DFT results

| compound | space group | case | method | longest distance from Pb to its first shell of neighbours [Å] | change in volume [%] |
|---|---|---|---|---|---|
| β-PbO | Pbcm | at 1 GPa | HSE06+D3 | 2.455 | -4.867 |